DFT results

According to DFT (r2SCAN), Ag4Au4Al (space group Cm) has an a-axis lattice constant of 12.14 Å, a cell parameter along the b axis of 4.147 Å, a cell length c of 8.616 Å, a calculated density of 13.45 g cm⁻³, an average nearest-neighbor distance of 2.801 Å and a lattice parameter β (conventional cell) of 134.8 °. At the DFT (r2SCAN) level, substitutional Si on the Al site (SiAl) (next to 9 Al, 2 Mo and 3 Ru) in Mo-Ru-Al compound MoRuAl$_4$ (space group #65) (sublattice concentration 1/24) shows an a-axis lattice constant of 4.512 Å, a cell parameter along the b axis of 8.463 Å, a cell length c of 4.521 Å, an average bond length at the dopant site (14 nearest neighbors) of 2.827 Å and a ΔV/V (per-atom volumes) of -0.426 %. According to DFT (r2SCAN), the Sr-Rh-Zn-Sn compound Sr$_2$Rh$_4$ZnSn$_3$ (space group #115) has an a-axis lattice constant of 4.478 Å and a cell length c of 10.66 Å. According to r2SCAN+D3(BJ), substitutional Zr on the Ta site (ZrTa) in Ta$_2$PdS$_6$ (tantalum palladium sulfide) (space group #12) (sublattice concentration 1/6) has an a-axis lattice constant of 11.90 Å, a cell parameter along the b axis of 3.282 Å, a cell length c of 10.01 Å, an average bond length at the dopant site (7 nearest neighbors) of 2.589 Å and a ΔV/V (per-atom volumes) of 1.090 %.